Task: estimate the r2SCAN+rVV10 result for the etch step (*Si)2(*SiH)Si(OCH3) + HCl(g) → (*Si)2SiCl(OCH3) + *SiH2 (HCl breaking the Si-Si dimer bond) on Si(100)-(2×1), with one H on each dimer atom (1.18 nm² cell).
Answer: ZPE(TS) − ZPE(adsorbed reactant) -0.09 eV, change in zero-point energy from the separated reactants to the transition state -0.04 eV, zero-point contribution to the adsorption energy of the reactant 0.05 eV and vibrational zero-point correction to the product energy with respect to the infinitely separated reactants 0.07 eV

Q: What does PBE0-D3(BJ)//ωB97X-D3(BJ) give for the Ti(CH3)Cl3·(CH3)3CNH2 adduct preceding gas-phase protolysis to Ti((CH3)3CNH)(CH3)Cl2 and HCl (2S+1 = 1) (remark: not checked against measurements)?
A: The enthalpy at 298 K with respect to the infinitely separated reactants is -69.2 kJ mol⁻¹.

Q: What does r2SCAN meta-GGA give for N on O's site next to Sr on La's site in rhombohedral LaAlO3 (R-3c) (charge +2)?
A: The net Bader charge of one oxygen atom located 3.8 Å from the centre of the defect is -1.58 e, the net Bader charge of one oxygen atom located 4.0 Å from the centre of the defect is -1.56 e and the net Bader charge of one oxygen atom located 4.4 Å from the centre of the defect is -1.57 e.

Q: What does LAK on r2SCAN geometries give for an O atom (bonded to 1 In, 1 Ga and 2 Zn; 3.51 Å from the defect) at an O vacancy (charge 0; the missing O was bonded to 2 In and 2 Zn; nearest metals Zn at 1.8 Å, In at 1.9 Å, Zn at 2.1 Å, In at 2.4 Å and Ga at 3.4 Å) in In-Ga-Zn oxide (amorphous, 4:2:3 metal atomic ratio) (remark: such values missed their lab check; a learned potential made the glass; the sign means little, as η is near 1)?
A: The ¹⁷O quadrupole coupling C_Q (eQV_zz/h) is 0.94 MHz.

Task: estimate the rev-vdW-DF2 result for an ordered monolayer of the amine C4H11N (R-NH2 → RNH2*, R = butyl) on adsorbate-free Pt(111) surface (4.28 × 10¹⁴ molecules/cm², 2 per cell) (remark: this kind of calculation missed its lab check; such changes were mostly too negative).
Answer: Φ_coated − Φ_uncoated -3.43 eV

Task: estimate the ωB97M-V/C-PCM//B3LYP-D4 result for neutral aqueous hydrolysis of SiF3–Ge(GeH3)3 (a cluster mimicking SiGe) at the Si–Ge bond (extra explicit H2O: 3, medium: pure water, mechanism: associative) (remark: this method missed its lab check; the change with temperature is unreliable; ωB97M-V's barriers for Ge and SiGe are far above those from measured etch rates).
Answer: log10(k_Eyring/s⁻¹) per bond at 80 °C in pure water -1.6 and log10(k_Eyring/s⁻¹) per bond at 160 °C in pure water -0.6

Task: estimate the DD-r2SCAN result for S on N's site next to Sc on Al's site in wurtzite AlN (P63mc) (in its lowest form at each charge) (remark: not checked against measurements).
Answer: lowest diagonal component of the elastic dipole tensor in its principal axes, for charge state +1 and a Fermi level at the valence band edge (positive if it swells the crystal) 24.7 eV, P_2 (principal elastic dipole components ordered P_1 ≤ P_2 ≤ P_3, positive = expansive), q = +1, E_F = E_VBM 26.4 eV and P_1 in the +1 charge state for E_F = E_v (elastic dipole principal values ordered P_1 ≥ P_2 ≥ P_3, positive for dilatation of the crystal) 26.4 eV

Task: estimate the harmonic transition-state theory on RPBE//rev-vdW-DF2 result for HCOOH* → HCOO* + H* on acac-precovered Ru(10-15) (1.8 acac/nm²) (1.69 nm² cell, acac: acetylacetonate) (remark: the barrier may be far too high, as the path may not begin at the reactant's lowest pose).
Answer: log10(k_f/s⁻¹) at 200 °C 13.0, log10(k_f/s⁻¹) at 300 °C 13.1, log10(k_f/s⁻¹) at 400 °C 13.1 and lg(k_rev/s⁻¹) at 300 °C, site-normalised, unit coverages 0.1

Task: estimate the PBEsol (partly with r2SCAN force constants) + T-matrix and Boltzmann transport result for Pb_Zn in ZnInGaO4 (R3m, no. 160) (ordered model, q = +2, n_def = 1×10²⁰ cm⁻³, without phonon-carrier scattering) (remark: the same calculation in r2SCAN missed its lab check on dopants that give free carriers; the defect's scattering is probably a little low; the real, disordered material conducts heat much less well).
Answer: lattice thermal conductivity perpendicular to the c axis at 300 K 17.4 W/mK and κ_L ∥ c at 300 K 12.5 W/mK

Q: What does LAK on r2SCAN geometries give for a Ga atom (neighbours O at 1.84, 1.89 and 1.89 Å; H at 1.56 Å; nearest metal Zn at 3.15 Å; 1.56 Å from the defect) at an O vacancy holding two H (charge 0; as two H on metals; the missing O was bonded to 2 Ga and 1 Zn; nearest metals Ga at 2.0 Å, Zn at 2.0 Å, Ga at 2.3 Å, Ga at 3.2 Å and Ga at 3.2 Å) in amorphous Ga-Zn-O with Ga:Zn = 2:1 (remark: such values missed their lab check; a learned potential made the glass)?
A: The quadrupole interaction constant C_Q of the ⁷¹Ga nucleus is -19.3 MHz and the electric field gradient asymmetry parameter is 0.56.

Q: What does HSE06 on r2SCAN geometries give for an O atom (bonded to 1 Ga and 2 Zn; to 1 Ga and 3 Zn without the defect; 3.71 Å from the defect) at an O vacancy (charge +2; the missing O was bonded to 3 Zn; nearest metals Zn at 1.8 Å, Zn at 1.9 Å, Ga at 3.0 Å, Ga at 3.1 Å and Ga at 3.2 Å) in amorphous Ga-Zn oxide (Ga:Zn = 1:2) (remark: such values missed their lab check; a learned potential made the glass; includes a lasting rearrangement of the glass; the sign means little, as η is near 1)?
A: The ¹⁷O quadrupole coupling C_Q (eQV_zz/h) is 3.65 MHz.

Task: estimate the LAK on r2SCAN geometries result for an O atom (bonded to 2 In and 2 Zn at 1.91 to 2.20 Å) in In-Ga-Zn oxide (amorphous, 2:1:2 metal atomic ratio) (undefected host, quenched structure no. 7) (remark: such values missed their lab check; a learned potential made the glass).
Answer: ¹⁷O quadrupole coupling C_Q (eQV_zz/h) -2.16 MHz

Task: estimate the rev-vdW-DF2//r2SCAN+rVV10 result for SiMe3Cl adsorbed on β-Si3N4(0001) with 6.0 Cl and 6.0 NH per nm² (adsorbed as the whole molecule, 0.67 per square nanometre) (remark: not checked against measurements).
Answer: adsorbate binding energy E_b (more negative = stronger binding) -0.31 eV

Task: estimate the PBEsol on HSE06 geometries result for Ni_B in c-BN (charge -1, spin 1, about Cs symmetry, nucleus: B with 4 N at 1.51 to 1.59 Å, 2.58 Å from the atom with the most spin, mean of 2 alike).
Answer: isotropic ¹¹B hyperfine coupling constant -0.96 MHz, axial part b of the boron-11 hyperfine tensor (where A∥ = a + 2b) 1.11 MHz, ¹¹B nuclear quadrupole coupling eQV_zz/h -0.51 MHz and spin-up minus spin-down electron count in the atom's Voronoi cell 0.008 electrons

Q: What does G0W0@ωB97X-D3(BJ)//ωB97X-D3(BJ) give for gaseous SbH2Ph (name: dihydrido(phenyl)antimony) (remark: not checked against measurements)?
A: The vertical ionization energy from occupied level 14 (counted from the HOMO, degenerate levels as one) is 23.5 eV and the vertical ionization energy from occupied level 15 (counted from the HOMO, degenerate levels as one) is 26.4 eV.

Task: estimate the HSE06 hybrid DFT result for the F_O-Mg_Ti complex in tetragonal SrTiO3 (charge 0, spin 1/2, on the O site with 4 Sr and 2 Ti at a mean 2.49 Å, about C1 symmetry, nucleus: Ti with 6 O at 1.85 to 2.09 Å, 2.02 Å from the atom with the most spin) (remark: this charge is never the stable one; some of the distortion may be the host's own).
Answer: p-orbital spin population in the atom's PAW sphere -0.004 electrons and d-projected spin magnetization within the atom's PAW sphere -0.031 electrons

Q: What does HSE06-D3(BJ) on r2SCAN+rVV10 geometries give for one H atom on free-standing graphene with a Stone-Wales defect (remark: r2SCAN+rVV10 missed the one such barrier measured; bonds of the sheet break open; the atom probably desorbs more easily than it passes; partly strain, at r2SCAN+rVV10's lattice constant)?
A: The barrier height for translocation through the sheet starting from where it lands is 2.99 eV.

Q: What does PBEsol ΔSCF on HSE06 geometries give for an N atom (bonded to 2 Si at 1.62 to 1.65 Å with an angle of 135°; 3.4 Å from the defect's centre; 2.6 Å into the amorphous Si3N4 from the interface) at a Si dangling bond (backed by two N and one O) with As in place of the Si (charge -1; spin moment 1 μB; 0.1 Å into the amorphous Si3N4 from the interface) in a stack of SiO2 on Si3N4 (remark: atoms' shifts narrowly missed their lab check; one small model of the interface)?
A: The ΔE_init(N 1s) relative to the mean binding energy inside defect-free a-Si3N4 is -2.17 eV and the core-hole screening part of the nitrogen 1s XPS peak shift from the mean position inside the defect-free amorphous Si3N4 layer is -0.01 eV.

Task: estimate the optB88-vdW//rev-vdW-DF2 result for the reaction Mo(CH2CHCH2)Cp(CO)2* + H* → Mo(CH2CHCH2)(CO)2* + CpH* on Mo(321) (remark: the same calculation in rev-vdW-DF2 missed its lab check; an adsorbate's ring lies on the surface, and has nearly left its metal; the barrier may be far too high, as the path may not begin at the reactant's lowest pose; only an estimate, as no saddle converged).
Answer: activation barrier from reactants adsorbed at infinite separation 1.29 eV

Task: estimate the ωB97M-V//r2SCAN+rVV10 result for the reaction O-H* + CoCl2(tmeda) → O-CoCl(tmeda)* + HCl (first ligand exchange; tmeda = tetramethylethylenediamine) on α-cristobalite SiO2(101) with 4.9 single silanols per nm² (1.63 nm² cell) (remark: not checked against measurements).
Answer: adsorption energy before reaction, E(adsorbed) − E(separated) -1.31 eV, ΔE_rxn from the separated reactants to the separated products -0.12 eV, reaction energy for the lowest-energy site found, between separated reactants and separated products -0.27 eV, reaction energy excluding product desorption (separated reactants to adsorbed products) -0.23 eV and desorption energy of the gaseous product 0.12 eV

Q: What does transition-state theory with Eckart tunneling on PW6B95-D3(BJ)//ωB97X-D3(BJ) give for Cu(iPr-amd) + NH2 → Cu(CH3CH(CH2)NC(CH3)NCH(CH3)CH3) + NH3 in the gas phase (iPr-amd: N,N'-diisopropylacetamidinate) (remark: not checked against measurements; overstated, as the saddle lies below the reactants; the pair may be trapped as a complex)?
A: The base-10 logarithm of the limiting high-pressure rate constant k_∞ in cm³ molecule⁻¹ s⁻¹ at 100 °C is -9.2, the base-10 logarithm of the limiting high-pressure rate constant k_∞ in cm³ molecule⁻¹ s⁻¹ at 200 °C is -9.2, the base-10 logarithm of the limiting high-pressure rate constant k_∞ in cm³ molecule⁻¹ s⁻¹ at 300 °C is -9.2 and the base-10 logarithm of the limiting high-pressure rate constant k_∞ in cm³ molecule⁻¹ s⁻¹ at 400 °C is -9.4.

Q: What does HSE06 hybrid DFT give for C on Al's site next to La on Al's site in alpha-Al2O3 (R-3c) (charge -2, spin 1/2, about C1 symmetry, nucleus: O with 3 Al at 1.77 to 1.83 Å, 2.43 Å from the atom with the most spin)?
A: The smallest-magnitude principal value of the ¹⁷O hyperfine tensor is -40.7 MHz, the intermediate-magnitude principal value of the ¹⁷O hyperfine tensor is -40.8 MHz, the ¹⁷O HFC principal value A_ii (greatest in magnitude) is -69.1 MHz and the core spin-polarisation contribution to A_iso(¹⁷O) is 6.84 MHz.

Q: What does r2SCAN meta-GGA give for N_O in monoclinic ZrO2 (P2_1/c, no. 14) (O site, CN = 3 (Zr), d_avg = 2.09 Å, M = 0 μB (q = +3), 1 μB (q = +2), metastable at q = +2) (remark: one charge is never the lowest (negative U); the spin is unsure)?
A: The mass-weighted displacement ΔQ between charge states +3 and +2 is 4.64 amu^½ Å and the maximum atomic displacement between charge states +3 and +2 is 0.80 Å.

Q: What does r2SCAN meta-GGA give for As migration along the Σ5 (310)[001] symmetric tilt grain boundary in fcc Rh (remark: this method missed its lab check)?
A: The E_m of the As–vacancy complex on Rh sites, ∥ [001] is 1.21 eV and the E_m of the As–vacancy complex on Rh sites, ∥ [1-30] is 1.16 eV.

Q: What does r2SCAN meta-GGA give for ordered B-for-In substitution (1 per 8 In sites) in InP (F-43m, no. 216) (electrically neutral F-43m cell of In7BP8, tensile test along [111], fully relaxed apart from the imposed strain) (remark: the structure may change to another form before the highest stress)?
A: The energy relative to the unstrained structure at 20.3% tensile strain is 182.2 meV/atom, the energy relative to the unstrained structure at 21.4% tensile strain is 198.4 meV/atom, the energy relative to the unstrained structure at 22.8% tensile strain is 220.6 meV/atom and the energy relative to the unstrained structure at 25.3% tensile strain is 257.4 meV/atom.

Q: What does transition-state theory on HSE06//r2SCAN+rVV10 with r2SCAN+rVV10's prefactor give for a single Zn adatom on bare monoclinic HfO2(-111) (remark: the same calculation in r2SCAN+rVV10 missed its lab check on barriers)?
A: The rate constant k_hop(25 °C) per path, second easiest direction is 3.9e+11 s⁻¹ and the rate constant k_hop(100 °C) per path, second easiest direction is 8.9e+11 s⁻¹.

Task: estimate the r2SCAN+rVV10 result for the band of the rock of CH3 bonded to C (mixed with the C-C stretch of CH3 bonded to C; one mode per cell) at the reacting site after the step Ru(EtCp)2 → C14H17Ru* + H* (Ru(EtCp)2 dissociates at a C-H bond of an ethyl's CH3) on iridium(111) carrying a quarter monolayer of oxygen in fcc hollows, (2×2) (computational cell 1.0 nm² in area) (remark: the product may have lower forms).
Answer: participation of the named motion in the band 43 %

Q: What does RPBE//rev-vdW-DF2 give for the reaction AlH(CH3)2* → AlH(CH3)* + CH3* on Al/Sc-terminated Al3Sc(111) precovered with 8.6 Cl per nm² (1.16 nm² cell) (remark: any barrier to entering the layer is left out)?
A: The TS energy vs. gas-phase reactant is 1.30 eV.

Q: What does PBEsol ΔSCF on r2SCAN+rVV10 geometries give for an N atom (in C6H18N3Zr; bonded to 2 C and Zr, and to Ge of the surface) of the adsorbed product of the step Zr(NMe2)4 → Zr(NMe2)3* + NMe2* on p(2×2) asymmetric-dimer reconstruction of clean Ge(100) (θ = 0.78 nm⁻²) (remark: not checked against measurements; the product may have lower forms)?
A: The ΔBE(N 1s) relative to N bound to 2 C and Zr in Zr(NMe2)4(g) is 1.00 eV.

Q: What does ωB97M-V/SMD//B3LYP-D4 with no outer waters give for the aqueous conversion of [Ba(C6H6O7)(H2O)8] (distorted bicapped square antiprismatic, singlet, ligand bound by 1 alcohol OH and 1 carboxyl O, protonated at carboxyl O and coordinated alcohol O) to [Ba(C6H6O7)(H2O)5] (pentagonal bipyramidal, singlet, ligand bound by 2 carboxyl O, protonated at alcohol O and carboxyl O) (balanced by liquid water; ligand, in any protonation state: citrate) (remark: not checked against measurements)?
A: The ΔG°(25 °C) is -19.8 kJ mol⁻¹.

Task: estimate the r2SCAN+rVV10 result for polar orthorhombic (Pca21) Hf0.5Zr0.5O2 with Ba on 3.12% of the cation sites and compensating vacancies on 1.56% of the O sites ((001) film at -1% biaxial strain, one quasi-random Zr16Hf15BaO63 cell, uniform polarization reversal through the tetragonal structure) (remark: not checked against measurements).
Answer: ΔE_sw (switching barrier) 66.9 meV per formula unit, energy difference between the reversed and initial states at fixed dopant positions 55.4 meV per formula unit and spontaneous polarisation along c, taken as half the switched charge 49.6 μC/cm²

Q: What does HISS give for interstitial O near the interfaces of HfO2 on an interfacial SiO2 layer on Si(110) (4.0 Å into the amorphous HfO2 from interface 3, the second interface of SiO2 with HfO2, bonded to 2 Hf + 1 O at charge 0, bonded to 3 Hf at charge -2, Fermi level at the VBM of Si, against O2 molecules) (remark: one site in one model; not checked against measurements)?
A: The defect formation energy in charge state 0 is 0.52 eV.